First-principles data

Crystal & Space group & Case & Functional & Elastic shear modulus [GPa] & Young's modulus E [GPa] & experiment \\
\hline
Hf₂CrRe₃ intermetallic & P6₃/mmc, hexagonal & - & DFT-PBE & 75.7 & 206 & - \\
vanadium iridium boride (VIrB) & Pnma, orthorhombic & - & DFT (r2SCAN) & 127 & 333 & - \\
cadmium difluoride (CdF₂) & R3̄m, rhombohedral & - & r²SCAN+rVV10 & 20 & 53 & CdF2 (Fm-3m): shear modulus = 33 GPa \\
PbGe2O6 & P312 & - & DFT (r2SCAN) & 101 & 261 & - \\
calcium platinum silicide (Ca₃PtSi₅) & P6̄2m, hexagonal & - & DFT (r2SCAN) & 56 & 136 & - \\
titanium rhenium boride (Ti₂ReB₃) & Cmcm, orthorhombic & - & DFT (r2SCAN) & 225 & 531 & - \\
NiCo2MnO6 & R3 & - & r²SCAN+U & 125 & 315 & - \\
Ni₂Ga intermetallic & Pnma, orthorhombic & treated as non-magnetic & DFT (r2SCAN) & 59 & 160 & - \\